With r²SCAN, we obtain for MnZr₅Ge₃ [No. 189] a mean atomic volume of 19.0 Å^3/atom.
With r2SCAN+rVV10, we obtain for InLuRb₂Br₆ [No. 4] a mean atomic volume of 35.6 Å^3/atom.